Within GLLB-SC, cubic PbGeSi₄N₈ (space group F4̄3m) is found to have an electron effective mass m* of 0.22 m₀.
B2NSb (space group P3m1) was studied in PBE, where its average volume per atom equals 12.2 Å³ per atom.
Mg2Zn2SeTe3 (space group Fmm2) (-1.5% uniaxial strain along [100]) was studied in MACE-MPA-0 (machine-learned potential), where its average volume per atom equals 30.1 Å³ per atom.
tetragonal Pb₂HfTiO₆ (space group P4/mmm) was studied in PBEsol, where its E_form equals -2.50 eV per atom.
Within PBE+D3(BJ), BiSbSeTe2 (space group R3m) (-2.4% uniaxial strain along [0001]) is found to have an average Poisson strain of 0.705 %.
LiNi3Cu3Sn (space group Amm2) (-1.6% biaxial strain in the (100) plane) was studied in r2SCAN, where its lattice parameter a equals 4.235 Å, its lattice constant b equals 5.104 Å, its c-axis length equals 8.898 Å, its ρ equals 8.503 g cm⁻³, its ⟨d_NN⟩ equals 2.490 Å and its minimum distance from Cu to its nearest neighbors equals 2.465 Å.
Within AM05+U, EuPbTi2O6 (space group I-42m) is found to have a computed E_g of 0.36 eV.
GaAlSb2 (space group P3m1) was studied in r2SCAN, where its lattice parameter a equals 4.339 Å, its c-axis length equals 7.156 Å, its ρ equals 4.843 g cm⁻³ and its ⟨d_NN⟩ equals 2.662 Å.
Within r²SCAN+rVV10, MoNbS3Se (space group Pm) is found to have an average of the 6 shortest interatomic distances from the Nb site of 2.478 Å.
Within rev-vdW-DF2, trigonal WReSeTe₃ (space group P3m1) is found to have a mean density of states in a window of roughly ±0.2 eV centred on E_F of 0.541 states/eV per atom.
monoclinic B₂NP (space group C2/m) was studied in PET-OMat-S+D3(BJ) (machine-learned potential), where its E_form equals -0.26 eV per atom.
Within MACE-MPA-0 (machine-learned potential), HfTiN2 (space group C2/m) (+1.5% biaxial strain in the (100) plane) is found to have an average volume per atom of 10.9 Å³ per atom.
tetragonal Ba₂ZrSnO₆ (space group P4/mmm) (at a pressure of 12 GPa) was studied in PBE, where its lattice parameter a equals 5.802 Å, its c-axis length equals 4.129 Å, its ρ equals 6.937 g cm⁻³, its ⟨d_NN⟩ equals 2.220 Å, its minimum distance from Sn to its nearest neighbors equals 2.042 Å and its distance from Sn to its farthest first-shell neighbor equals 2.065 Å.
B2 WMo (space group Pm-3m) was studied in PET-MAD-S 1.6 (machine-learned potential), where its average volume per atom equals 15.9 Å³ per atom.
trigonal NaLi₅Bi₂ (space group P3m1) was studied in LDA, where its c13 equals 4.88 GPa, its c33 equals 60.93 GPa, its c44 equals 13.89 GPa, its Poisson's ratio (Voigt–Reuss–Hill average) equals 0.187, its longitudinal acoustic velocity (polycrystalline average) equals 3.398 km/s and its polycrystalline transverse sound velocity equals 2.108 km/s.
tetragonal HfTi₃N₄ (space group P4/mmm) was studied in SevenNet-l3i5 (machine-learned potential), where its E_form equals -1.75 eV per atom.